| crystal | symmetry | functional | result |
|---|---|---|---|
| InSAt | P21/c | r2SCAN+rVV10 | astatine 6p band centre (filled states only, valence band top at zero) -1.26 eV |
| La2Pd5Au12 | R-3m | r2SCAN meta-GGA | electronic DOS at the Fermi energy 0.34 per eV per atom |
| AgSe2 | Pnnm, No. 58 | r2SCAN meta-GGA | Ag 4d electron count per atom (filled states) 9.7; occupied Ag 4d band centre relative to EF -4.24 eV; Se 4p electron count per atom (filled states) 4.4; occupied Se 4p band centre relative to EF -3.49 eV |
| Eu3GdV4O16 | C222 | r2SCAN meta-GGA | nearest-neighbour V–O distance 1.71 angstrom; nearest-neighbour Gd–O distance 2.35 angstrom; nearest-neighbour Eu–O distance 2.36 angstrom |